DFT results

fcc platinum by r2SCAN → density of states within about 0.4 eV of the Fermi level 1.429 states/eV per atom
body-centered cubic niobium(111), 9.4 Å film by optB88-vdW → work function 4.1 eV; vs measured: work function = 4.37 eV (single crystal, (111) face, recommended from several methods)
TlCl in Fm-3m, S substituting for Cl, 1 in 16 by PBEsol (remark: doubtful) → net spin moment of the cell 0.245 μB, largest spin moment on one atom 0.071 μB
Cd4SeS2Te in Pmm2 by Stillinger-Weber (force field) → volume 28 Å³/atom
tetragonal cadmium oxide (CdO) in P42/mnm, #136, (001) face, 7.2 Å film by CHGNet 0.3.0 (machine-learned potential) → surface energy 0.7 J/m2; vs measured: CdO (Fm-3m): mean surface energy = 0.5 J/m² (rough surface enthalpy from heat of dissolution of powder, heat of solution calorimetry)
trigonal TiSnS2Se2 in P3m1, #156, Sb_Ti defect, 1 in 4 by PBE (remark: doubtful: it includes the strain energy of another functional's geometry) → substitution energy 3.2 eV
trigonal In6As3SbP2 in P31m, #157 by SevenNet-l3i5 (machine-learned potential) → formation energy -0.2 eV/atom
In2Ga2SSe3 in P3m1, under +1% of biaxial strain in the (0001) plane (on the ordered crystal's own axes) by PBE+D3(BJ) → lattice constant a 3.889 Å, lattice constant c 16.07 Å
orthorhombic Zn3SSe2 in Cmc21, #36 by revPBE (remark: doubtful: it includes the strain energy of another functional's geometry) → formation energy -0.7 eV/atom
SnSi3 in C2/m, (100) surface, 13.2 Å film, hydrogen-capped by AM05 → computed smallest direct gap 0.910 eV
BaHfO2S in P4mm, neutral Hf vacancy, 30-atom cell by r2SCAN → net spin moment of the cell 3.999 μB, largest spin moment on one atom 0.860 μB
cubic Zn4SO3 in P-43m, #215 by LDA (remark: doubtful: it includes the strain energy of another functional's geometry) → energy of mixing from ZnO and ZnS in the F-43m structure 80.12 meV/atom